Simulation summary

formula & case & functional & remark & result \\
\hline
polar orthorhombic (Pca21) HfO$_2$ with Yb on 6.25% of the cation sites and compensating vacancies on 1.56% of the O sites & stress-free, one Hf$_{30}$Yb$_2$O$_{63}$ SQS, monodomain, 1 = long axis, 3 = polarization direction with fluorite as the nonpolar reference & r2SCAN+rVV10 & not checked against measurements & elastic modulus C11 393 GPa; elastic modulus C22 401 GPa; elastic modulus C33 397 GPa; elastic modulus C23 132 GPa; elastic modulus C13 120 GPa; elastic modulus C12 155 GPa \\
Sn-doped polar orthorhombic Hf$_{0.5}$Zr$_{0.5}$O$_2$ (Pca2₁) with Sn on 18.8% of cation sites & stress-free, one Hf$_{13}$Zr$_{13}$Sn$_6$O$_{64}$ SQS, monodomain, 1 = long axis, 3 = polarization direction with fluorite as the nonpolar reference & LDA & not checked against measurements & elastic modulus C11 319 GPa; elastic modulus C22 385 GPa; elastic modulus C33 364 GPa; elastic modulus C23 121 GPa; elastic modulus C13 80 GPa; elastic modulus C12 130 GPa \\
Mg-Si co-doped wurtzite AlN with 25% Mg and 25% Si on the cation sites & fully relaxed, single Al$_{24}$Mg$_{12}$Si$_{12}$N$_{48}$ SQS, single domain & r2SCAN+rVV10 & not checked against measurements & elastic modulus C11 359 GPa; elastic modulus C12 131 GPa; elastic modulus C13 106 GPa; elastic modulus C33 336 GPa; elastic modulus C44 111 GPa \\
Zn-Sn co-doped wurtzite AlN with 4.17% Zn and 4.17% Sn on the cation sites & fully relaxed, single Al$_{44}$Zn$_2$Sn$_2$N$_{48}$ SQS, single domain & r2SCAN & not checked against measurements & elastic modulus C11 389 GPa; elastic modulus C12 135 GPa; elastic modulus C13 104 GPa; elastic modulus C33 373 GPa; elastic modulus C44 115 GPa \\
polar orthorhombic (Pca21) ZrO2 with Nb on 12.5% of the cation sites and compensating vacancies on 3.12% of the cation sites & stress-free, one quasi-random Zr27Nb4O64 cell, single domain, axis 1 the long one and 3 along the polarization as counted from fluorite & r2SCAN & not checked against measurements & elastic modulus C11 269 GPa; elastic modulus C22 335 GPa; elastic modulus C33 338 GPa; elastic modulus C23 103 GPa; elastic modulus C13 67 GPa; elastic modulus C12 92 GPa \\
polar orthorhombic (Pca21) Hf0.25Zr0.75O2 with uncompensated vacancies on 6.25% of the O sites & stress-free, one quasi-random Zr24Hf8O60 cell, single domain, axis 1 the long one and 3 along the polarization as counted from fluorite & LDA & not checked against measurements & elastic modulus C11 382 GPa; elastic modulus C22 361 GPa; elastic modulus C33 307 GPa; elastic modulus C23 121 GPa; elastic modulus C13 123 GPa; elastic modulus C12 166 GPa \\
wurtzite Al$_{0.75}$Sc$_{0.25}$N:C,O (4.17% C and 4.17% O on an anion-site basis) & fully relaxed, single Al$_{36}$Sc$_{12}$C$_2$N$_{44}$O$_2$ SQS, single domain & PBEsol & not checked against measurements & elastic modulus C11 311 GPa; elastic modulus C12 153 GPa; elastic modulus C13 125 GPa; elastic modulus C33 210 GPa; elastic modulus C44 102 GPa \\
Mg-Hf co-doped wurtzite AlN with 8.33% Mg and 8.33% Hf on the cation sites & (0001) film, equibiaxial strain -3%, one SQS realization (Al$_{40}$Mg$_4$Hf$_4$N$_{48}$), single polarization domain & r2SCAN & not checked against measurements & elastic modulus C11 403 GPa; elastic modulus C12 177 GPa; elastic modulus C13 120 GPa; elastic modulus C33 385 GPa; elastic modulus C44 93 GPa \\
wurtzite GaN with 8.33% Lu on the cation sublattice & (0001) film, equibiaxial strain -1%, one SQS realization (Ga$_{44}$Lu$_4$N$_{48}$), single polarization domain & r2SCAN+rVV10 & not checked against measurements & elastic modulus C11 344 GPa; elastic modulus C12 149 GPa; elastic modulus C13 114 GPa; elastic modulus C33 363 GPa; elastic modulus C44 85 GPa \\
wurtzite Al0.75Sc0.25N with Mg on 4.17% of the cation sites and Si on 4.17% of the cation sites & stress-free, one quasi-random Al32Sc12Si2Mg2N48 cell, single domain & HSE06 & not checked against measurements & elastic modulus C11 328 GPa; elastic modulus C12 146 GPa; elastic modulus C13 128 GPa; elastic modulus C33 242 GPa; elastic modulus C44 106 GPa \\
wurtzite GaN with In on 16.7% of the cation sites & (0001) film at +3% biaxial strain, one quasi-random Ga40In8N48 cell, single domain & LDA & not checked against measurements & elastic modulus C11 287 GPa; elastic modulus C12 91 GPa; elastic modulus C13 89 GPa; elastic modulus C33 309 GPa; elastic modulus C44 90 GPa \\
Mg-Hf co-doped wurtzite GaN with 8.33% Mg and 8.33% Hf on the cation sites & (0001) film, equibiaxial strain -2%, one SQS realization (Ga$_{40}$Mg$_4$Hf$_4$N$_{48}$), single polarization domain & r2SCAN+rVV10 & not checked against measurements & elastic modulus C11 351 GPa; elastic modulus C12 161 GPa; elastic modulus C13 116 GPa; elastic modulus C33 365 GPa; elastic modulus C44 79 GPa \\